A (001) slab of scandium aluminum nitride Sc$_2$AlN$_3$ [Immm, #71] (9.2-Å-thick slab) was studied in LDA, where its ionization potential equals 3.63 eV.
A (0001) slab of corundum-type In$_2$O$_3$ [R-3c, #167] (9.8-Å-thick slab) was studied in HSE06@PBE, where its ionization potential equals 7.62 eV. When In2O3 (Ia-3) is measured, the ionisation energy is 8.15 eV.
A (11-20) slab of indium aluminum arsenide InAlAs$_2$ [P3m1, #156] (10.4-Å-thick slab) was studied in HSEsol, where its ionization potential equals 5.61 eV.
A thin film exposing the (110) face of indium phosphide InP (~8 Å thick, outermost P replaced by Sb) was studied in HSE06@PBE, where its ionization potential equals 4.52 eV.
Within HSEsol, a (11-20) slab of sodium yttrium fluoride NaYF$_4$ [R-3m, #166] (7.7-Å-thick slab) is found to have an ionization potential of 9.06 eV.
Within LDA, a 2D sheet of Ga$_2$SeS [R3m, #160] (2-layer) (remark: doubtful) is found to have an ionization potential of 5.67 eV.
The point defect V$_{\mathrm{Se}}^{0}$ (site 2 of 2) in a sheet of Ga$_6$Se$_3$Te$_2$S (36-atom simulation cell) was studied in WC (remark: doubtful), where its ionization potential equals 5.38 eV.
Within PBE+D4, a (110) slab of zincblende AlAs (12.2-Å-thick slab) is found to have an ionization potential of 5.32 eV. Measurements on AlAs (F-43m) find an ionisation energy of 6 eV.
Within PBE, a (100) slab of t-HfO$_2$ (8.8-Å-thick slab) is found to have an ionization potential of 5.20 eV.
Within r²SCAN+rVV10, a 2D sheet of tin bismuth niobium oxide Sn$_2$BiNbO$_6$ [R3, #146] (2-layer) (remark: doubtful) is found to have an ionization potential of 5.26 eV.
A thin film exposing the (101) face of Bi$_2$O$_2$Te (≈8-Å-thick layer, indices in the ordered crystal's lattice basis) was studied in PBEsol+D3(BJ), where its ionization potential equals 4.14 eV.
A (11-20) slab of lithium indium sulfide LiInS$_2$ [R3m, #160] (7.5-Å-thick slab) was studied in HSE06@PBE, where its ionization potential equals 7.08 eV.
Within r2SCAN, a (100) slab of rubidium oxide RbO [Immm, #71] (6.2-Å-thick slab) is found to have an ionization potential of 2.12 eV.
The (11-20) surface of wurtzite CdTe [P63mc] (9.4 Å film) was studied in HSE06@PBE, where its ionization potential equals 5.87 eV. Experimentally, CdTe (F-43m) has an ionisation energy of 5.7 eV.
A 2D sheet of SnGeS$_4$ [I4$_1$/a, #88] (3-layer) was studied in r2SCAN, where its ionization potential equals 6.10 eV.
Within HSE06@PBE, a (001) slab of GeSiO$_4$ [P2$_1$, #4] (14.3-Å-thick slab) is found to have an ionization potential of 9.51 eV.
A 2D sheet of indium aluminum sulfide InAlS$_2$ was studied in PBE (remark: doubtful), where its ionization potential equals 6.63 eV.
The (110) surface of rock-salt KCl [Fm-3m] (11.3 Å film) was studied in r2SCAN, where its ionization potential equals 6.05 eV. When KCl (Fm-3m) is measured, the ionisation energy is 8.72 eV (photoelectric threshold).
A 2D sheet of indium gallium selenide InGaSe$_2$ [R3m, #160] (2-layer) was studied in revPBE+D3(BJ) (remark: doubtful), where its ionization potential equals 5.25 eV.
A 2D sheet of Sn$_2$S$_3$Se [C2/m, #12] (2-layer) was studied in HSE06@PBE, where its ionization potential equals 6.64 eV.
A 2D sheet of gallium telluride GaTe [R3m, #160] (3-layer) was studied in r²SCAN+rVV10 (remark: doubtful), where its ionization potential equals 4.93 eV. In the lab, GaTe (C2/m) shows an ionisation energy of 4.95 eV.
Within PBE+D3(BJ), a 2D sheet of BiTeI [P3m1, #156] (2-layer) (remark: doubtful) is found to have an ionization potential of 5.86 eV.
Within PBEsol, a (010) slab of yttrium scandium indium nitride YSc$_2$In$_2$N$_5$ [Immm, #71] (9.3-Å-thick slab) is found to have an ionization potential of 3.90 eV.
The (010) surface of Zn4S3Se [Cm] (9.6 Å film) was studied in LDA, where its ionization potential equals 6.05 eV.
A (11-20) slab of indium gallium phosphide InGaP$_2$ [P3m1, #156] (10.0-Å-thick slab) was studied in PBEsol, where its ionization potential equals 5.31 eV.
A (100) slab of indium gallium nitride In$_2$GaN$_3$ [Cmc2$_1$, #36] (5.2-Å-thick slab) was studied in PBE0@PBE, where its ionization potential equals 6.12 eV.
Within HSE06@PBE, a (010) slab of Sr2PbO4-type Cd$_2$SnO$_4$ (10.0-Å-thick slab) is found to have an ionization potential of 7.18 eV.
The (0001) surface of InCu3O2 [R-3m] (6.5 Å film) was studied in r2SCAN, where its ionization potential equals 4.81 eV.
Within PBEsol+D3, a 2D sheet of 1T-SnSSe (layer number N = 1) (remark: doubtful) is found to have an ionization potential of 5.96 eV.
Within PBEsol, a (11-20) slab of gallium aluminum phosphide Ga$_4$AlP$_5$ [R3m, #160] (5.8-Å-thick slab) is found to have an ionization potential of 5.45 eV.
A (001) slab of barium zinc oxide Ba$_2$ZnO$_3$ [C2/c, #15] (6.2-Å-thick slab) was studied in revTPSS, where its ionization potential equals 4.00 eV.
A 2D sheet of BiSbTe$_3$ [P2/m, #10] (2-layer) was studied in r²SCAN+D3(BJ), where its ionization potential equals 5.04 eV.